{"compound": "zinc blende Al0.67Sc0.33N doped with 8.33% Gd on the cation sites", "system": "fully relaxed, single Al28Sc16Gd4N48 SQS", "method": "r2SCAN+rVV10", "effective coordination number of Al": 4.0, "average bond length of Al [angstrom]": 1.920, "effective coordination number of Sc": 4.0, "average bond length of Sc [angstrom]": 2.081, "effective coordination number of Gd": 4.0, "average bond length of Gd [angstrom]": 2.235}
{"compound": "layered hexagonal AlN alloyed with Sc (41.7% of the cation sublattice), flat layers imposed", "system": "-1% biaxial strain relative to the wurtzite phase's (0001) plane, one Al28Sc20N48 SQS cell", "method": "r2SCAN+rVV10", "effective coordination number of Al": 3.5, "average bond length of Al [angstrom]": 1.852, "effective coordination number of Sc": 4.2, "average bond length of Sc [angstrom]": 2.035, "effective coordination number of N": 3.6, "average bond length of N [angstrom]": 1.913}
{"compound": "layered hexagonal AlN alloyed with Gd (16.7% of the cation sublattice), flat layers imposed", "system": "+2% biaxial strain relative to the wurtzite phase's (0001) plane, one Al40Gd8N48 SQS cell", "method": "r2SCAN+rVV10", "effective coordination number of Al": 3.6, "average bond length of Al [angstrom]": 1.880, "effective coordination number of Gd": 4.6, "average bond length of Gd [angstrom]": 2.220, "effective coordination number of N": 3.3, "average bond length of N [angstrom]": 1.895}
{"compound": "wurtzite-structure Al0.67Sc0.33N with 16.7% of its cation sites occupied by Y", "system": "fully relaxed, single Al24Sc16Y8N48 SQS", "method": "r2SCAN+rVV10", "effective coordination number of Al": 3.9, "average bond length of Al [angstrom]": 1.920, "effective coordination number of Sc": 4.0, "average bond length of Sc [angstrom]": 2.102, "effective coordination number of Y": 4.1, "average bond length of Y [angstrom]": 2.233}
{"compound": "wz-Al0.75Sc0.25N containing substitutional C and O at anion-site fractions of 4.17% and 4.17%, respectively", "system": "fully relaxed, single Al36Sc12C2N44O2 SQS", "method": "r2SCAN+rVV10", "effective coordination number of Al": 4.0, "average bond length of Al [angstrom]": 1.902, "effective coordination number of Sc": 4.0, "average bond length of Sc [angstrom]": 2.087, "effective coordination number of N": 3.8, "average bond length of N [angstrom]": 1.925}
{"compound": "Be-doped rocksalt Al0.67Sc0.33N with 6.25% cation substitution and charge-compensating vacancies on 2.08% of the nitrogen sites", "system": "fully relaxed, single Al29Sc16Be3N47 SQS", "method": "r2SCAN+rVV10", "effective coordination number of Al": 5.7, "average bond length of Al [angstrom]": 2.058, "effective coordination number of Sc": 5.8, "average bond length of Sc [angstrom]": 2.159, "effective coordination number of Be": 3.0, "average bond length of Be [angstrom]": 1.761}
{"compound": "wurtzite AlN co-doped with Mg (8.33% of cation sites) and Ti (8.33% of cation sites)", "system": "(0001) film, -2% epitaxial strain, one Al40Mg4Ti4N48 SQS supercell", "method": "r2SCAN+rVV10", "effective coordination number of Al": 4.0, "average bond length of Al [angstrom]": 1.873, "effective coordination number of Mg": 4.0, "average bond length of Mg [angstrom]": 2.018, "effective coordination number of Ti": 4.0, "average bond length of Ti [angstrom]": 1.907}
{"compound": "tetragonal (P42/nmc) Hf0.5Zr0.5O2 with Al on 6.25% of the cation sites, Ga on 6.25% of the cation sites and compensating vacancies on 3.12% of the O sites", "system": "stress-free, one quasi-random Hf14Zr14Al2Ga2O62 cell", "method": "r2SCAN+rVV10", "remark": "the tetragonal cell is distorted, and is tetragonal only on average", "effective coordination number of Al": 4.5, "average bond length of Al [angstrom]": 1.842, "effective coordination number of Hf": 6.4, "average bond length of Hf [angstrom]": 2.121, "effective coordination number of Zr": 6.6, "average bond length of Zr [angstrom]": 2.146}
{"compound": "zinc-blende Al0.75Sc0.25N doped with 18.8% Ca on the cation sublattice and compensated by 6.25% vacancies on the N sublattice", "system": "fully relaxed, single Al27Sc12Ca9N45 SQS", "method": "r2SCAN+rVV10", "effective coordination number of Al": 3.8, "average bond length of Al [angstrom]": 1.898, "effective coordination number of Sc": 3.9, "average bond length of Sc [angstrom]": 2.080, "effective coordination number of Ca": 3.3, "average bond length of Ca [angstrom]": 2.303}